Simulation summary

crystal & space group & functional & refractive index at 589 nm with excitons \\
\hline
tetragonal CsLiZnSe$_{2}$ & I-4m2, #119 & HSE06+BSE & 2.552 \\